Simulation summary

* interfacial diffusion of Ga at the Rh(111)/α-quartz SiO<sub>2</sub>(0001) coincidence interface with O termination, domain-matched at 13:4 surface unit cells, 13.9° twist, SiO<sub>2</sub> carrying strains of -1.5% and -1.5%: DFT (r2SCAN) (remark: this method missed its lab check; an idealized interface) E<sub>seg</sub> relative to the most stable bulk Rh site (negative = bound) -0.67 eV
* S diffusion along the Σ5(310)[001] STGB in fcc Rh: DFT-PBEsol (remark: the same calculation in r2SCAN missed its lab check) E<sub>seg</sub> relative to the most stable bulk Rh site (negative = bound) -1.90 eV
* Hf diffusion along the coincidence-site-lattice interface between Rh(111) and Al-terminated α-Al<sub>2</sub>O<sub>3</sub>(0001), domain-matched at 3:1 surface unit cells, 30° twist, Al<sub>2</sub>O<sub>3</sub> carrying strains of -2.2% and -2.2%: RPBE (remark: the same calculation in r2SCAN missed its lab check; an idealized interface; the cell's two interfaces act on each other across the thin layer) E<sub>seg</sub> relative to the most stable bulk Rh site (negative = bound) -1.15 eV
* Mg diffusion along the coincidence interface of Rh(111) with N-terminated TiN(111), matched at 16:13 surface cells, rotated by 13.9°, TiN strained by -0.4% and -0.4%: RPBE (remark: the same calculation in r2SCAN missed its lab check; an idealized interface) E<sub>seg</sub> relative to the most stable bulk Rh site (negative = bound) -1.05 eV
* manganese diffusion along the CSL heterointerface of Rh(111) and β-phase Si<sub>3</sub>N<sub>4</sub>(0001), domain-matched at 25:3 surface unit cells, 30° twist, Si<sub>3</sub>N<sub>4</sub> carrying strains of 2% and 2%: DFT-PBEsol (remark: the same calculation in r2SCAN missed its lab check; an idealized interface) E<sub>seg</sub> relative to the most stable bulk Rh site (negative = bound) -0.26 eV